First-principles data

HgIn2Te2 (space group C2/m, no. 12) | r2SCAN+rVV10 | volume per atom 36.1 Å³/atom